Simulation summary

YAsTe (space group P4/nmm) was studied in MACE-MPA-0 (machine-learned potential), where its heat of formation equals -1.18 eV per atom. Within MS2, Au5Mn (space group P-62m, #189) (P = 3 GPa) is found to have a DOS within ~0.2 eV of EF of 0.362 states/eV per atom, a spin polarisation near the Fermi level of -21.45 % and a maximum spin magnetic moment on a single atom of 4.169 μ_B. LuCuSe2 (space group R-3m) was studied in optPBE-vdW, where its heat of formation equals -1.11 eV per atom. Within OFR2, Cu4TiAgPt4 (space group Pmmm, #47) (P = 5 GPa) is found to have a calculated band gap of 0.00 eV. Zn6AuCa2 (space group P-3m1, #164) was studied in SevenNet-l3i5 (machine-learned potential), where its G_Hill equals 11.45 GPa, its isotropic Young's modulus in the Voigt–Reuss–Hill (VRH) scheme equals 32.24 GPa, its C11 equals 69.31 GPa, its C12 equals 45.56 GPa, its C13 equals 54.89 GPa and its C33 equals 77.47 GPa. AlZnAsSe (space group R3m, #160) was studied in DFT-PBEsol, where its volume equals 22.6 A^3/atom. PdPtNi2V2 (space group Pmm2, #25) was studied in AM05, where its DOS within ~0.2 eV of EF equals 0.820 states/eV per atom. RuAsP (space group Pmn2_1, #31) (ε_biax = +1% in the (001) plane) was studied in DFT (r2SCAN), where its volume equals 16.0 A^3/atom. Within PET-OMat-S (machine-learned potential), Sc4In3N7 (space group R3m) is found to have a min. optical phonon freq. at Γ (imag. as negative) of 62.16 1/cm, a direction-averaged lattice contribution to the thermal conductivity at 300 K of 6.399 W m-1 K-1, a κL perpendicular to c at 300 K of 7.282 W m-1 K-1, a c-axis lattice thermal conductivity at 300 K of 4.634 W m-1 K-1 and a directionally averaged lattice thermal conductivity at 300 K without isotope scattering of 6.402 W m-1 K-1. Within r²SCAN+rVV10, PdTa (space group P4/nmm, #129) (ε_biax = -1.5% in the (001) plane) is found to have a volume of 16.1 A^3/atom. Within DFT-PBEsol, ZnHgSSe (space group R3m, #160) is found to have a min. optical phonon freq. at Γ (imag. as negative) of 21.68 1/cm. Within DFT (r2SCAN), ErAl2 (space group P6/mmm) is found to have a bulk modulus B of 76 GPa. FeLuO3 (space group R-3c, #167) was studied in PET-OMat-S (machine-learned potential) (remark: doubtful: the cell is unstable against strain in DFT), where its C11 equals -144.1 GPa, its C12 equals 605.0 GPa, its C13 equals 72.39 GPa, its C33 equals 221.0 GPa and its C44 equals 53.65 GPa. SnSr2F8 (space group C2/m, #12) was studied in DFT-PBEsol, where its G_Hill equals 21.03 GPa, its isotropic Young's modulus in the Voigt–Reuss–Hill (VRH) scheme equals 56.17 GPa, its Voigt-Reuss-Hill Poisson ratio ν_VRH equals 0.335, its polycrystalline P-wave velocity equals 4.450 km/s and its isotropic aggregate VS equals 2.215 km/s. Within DFT-PBEsol, Nb2Ge3 (space group I4/mmm) is found to have a DOS within ~0.2 eV of EF of 0.525 states/eV per atom, an isotropically averaged Drude plasma energy of 3.845 eV, an ab-plane unscreened plasma frequency of 3.106 eV, a free-carrier plasma energy in the c direction of 5.007 eV, an orientation-averaged ρλ product of 17.01 10⁻¹⁶ Ω m² and a basal-plane ρλ of 21.93 10⁻¹⁶ Ω m². Within DFT (r2SCAN), In2ScLaO6 (space group R-3, #148) (+1.6% strain along the [11-20] axis, no transverse cell relaxation) is found to have a calculated band gap of 3.33 eV. Within sX-LDA, ZnCd3STe3 (space group R3m, #160) is found to have a calculated smallest direct gap of 0.801 eV. Within DFT-PBEsol, CoHfSrAs2 (space group I-4m2, #119) is found to have an isotropic aggregate VS of 1.946 km/s and an elastic-constant Debye temperature TD of 236.5 K. TiNbSi (space group P-62m, #189) was studied in mBEEF, where its DOS within ~0.2 eV of EF equals 0.709 states/eV per atom. Within HSE06+D3(BJ), SnZr2S5Te (space group P1, #1) is found to have a calculated band gap of 0.89 eV. RuAsSe (space group P2_1/c, #14) was studied in hybrid DFT (HSE06), where its calculated band gap equals 1.23 eV. Within DFT (r2SCAN), NbScC2 (space group R-3m, #166) (at the lattice parameters of TiNbC2) is found to have a ρλ figure of merit for c-axis transport of 25.64 10⁻¹⁶ Ω m². Ta2NbIr (space group Fm-3m) was studied in DFT-PBEsol, where its heat of formation equals -0.40 eV per atom. Within DFT (r2SCAN), AlCuNiZr (space group F-43m, #216) is found to have a DOS within ~0.2 eV of EF of 0.415 states/eV per atom, an avg. Fermi velocity vF of 3.906 10⁵ m/s, a G_Hill of 52.84 GPa, an isotropic Young's modulus in the Voigt–Reuss–Hill (VRH) scheme of 142.2 GPa, a C11 of 209.3 GPa and a C12 of 124.8 GPa.